DFT results

HSE06 ΔSCF on r²SCAN geometries gives a Ga atom (with a share of the trapped electrons; neighbours O at 1.87, 1.87 and 1.90 Å; nearest metal Ga at 2.58 Å; 1.6 Å from the defect) at an O vacancy (charge 0; the missing O was bonded to 1 In and 2 Ga; nearest metals Ga at 1.6 Å, Ga at 1.9 Å, In at 2.0 Å, Ga at 3.2 Å and In at 3.2 Å) in amorphous In-Ga oxide (In:Ga = 3:1) (remark: not checked against measurements; a learned potential made the glass) a Ga 2p core-level binding energy shift relative to the Ga average in the defect-free film of -0.28 eV.